Simulation summary

W at the (21-31) twin boundary in hcp Ru, one impurity atom per 0.93 nm² | GGA-PBEsol (remark: the same calculation in r2SCAN missed its lab check) | segregation energy at the most stable site, relative to a substitutional site in bulk Ru (negative = favorable segregation) -0.27 eV